First-principles data

Pa3NbS4 in Pm-3m by DFT (r2SCAN) => shear modulus 52 GPa, Young's modulus 139 GPa